Simulation summary

Formula, Symmetry, Method, Remark, Magnetic moment per atom [Bohr magnetons per atom]
ScTa4C4, I4/m, r2SCAN, -, 0.00
Rh5Cr, C2/m, r2SCAN, -, 0.20
Mo3La2O12, C2/c, r2SCAN+U, -, 0.00
pyrochlore Sn2Er2O7, -, HSE06, 4f moments left out, 0.00
RhZr7Ge8O32, I-4, r2SCAN, the magnetic order is undecided, 0.06
ZrCu3Se3, P-1, r2SCAN+rVV10, -, 0.00
BiAuY, F-43m, r2SCAN, -, 0.00
CoFe14Mn, R3m, r2SCAN, -, 2.65
GaBi23Ge2O40, P1, r2SCANh, -, 0.00
MnNi4Zn3, P4/mmm, r2SCAN, -, 0.62
TaSi, P4/nmm, r2SCAN, -, 0.00
YCsF4, Cmcm, r2SCAN, -, 0.00